DFT results

[r2SCAN ΔSCF on r2SCAN+rVV10 geometries] a-Si₂N₂O carrying 1.7 NH₂, 3.4 OH and 3.4 NH groups per square nanometre, C atom (bonded to 3 H and Ga; one of 3 alike) of intact adsorbed GaMe3, coverage 0.85 per nm² (remark: its lab check passed, but had no case like this; one small patch, and a learned potential made the glass; the surface is metastable, as it has a lower form): C 1s core ionization energy (relative to the vacuum level of the surface with no adsorbate, calibrated using one experimental peak) = 288.18 eV